r2SCAN+rVV10 gives ZrSnTe10 (Amm2, no. 38) a density of 5.898 g/cm³, a mean distance to the nearest neighbour of 2.877 Å, a lattice constant a of 14.11 Å, a lattice constant b of 3.944 Å, a lattice constant c of 15.04 Å and a mean distance from Zr to its 8 nearest neighbours of 2.975 Å.